trigonal Pt₇Ni₂ (P3̄1m, trigonal) by SevenNet-0 (machine-learned potential) => ΔH_f -0.01 eV per atom